[harmonic transition-state theory on r²SCAN+rVV10//rev-vdW-DF2] elementary step BHI* + * → BI* + H* on Mo(321) (remark: the same calculation in rev-vdW-DF2 missed its lab check on barriers; a lower path, on which other bonds change too, may exist; further bonds break past the saddle): decadic logarithm of the forward rate coefficient in s⁻¹ at 200 °C = 6.6, decadic logarithm of the forward rate coefficient in s⁻¹ at 300 °C = 7.8, decadic logarithm of the forward rate coefficient in s⁻¹ at 400 °C = 8.7, log10 of the reverse rate constant in s⁻¹ at 300 °C, per site at unit coverages = 5.6
[RPBE-D3//r²SCAN+rVV10] SnEt4 adsorbed on hydroxylated α-Al2O3(0001), with 15.3 bridging OH per nm², molecular adsorption, coverage 0.73 nm⁻² (remark: not checked against measurements): adsorption energy, defined as E(adsorbate/surface) − E(surface) − E(free adsorbate) = -0.86 eV